Calculations on bis(cyclopentadienyl)ruthenium adsorbed on a full inhibitor layer of acetylacetone (enol) (bound by Hacac + NH2* → C5H7O2* + NH3; 3.4 per nm²) on amorphous Si3N4 with 4.3 NH2 and 4.3 NH per nm² (1.16 nm² cell, gas at 10 Pa) with transition-state theory on rev-vdW-DF2//r2SCAN+rVV10 (remark: not checked against measurements; one patch of a glass that a learned potential made; the slab has a lower form; with estimated vibrations) yield a base-10 logarithm of the equilibrium fractional coverage of the intact adsorbate at 250 °C, without reactions of -7.9.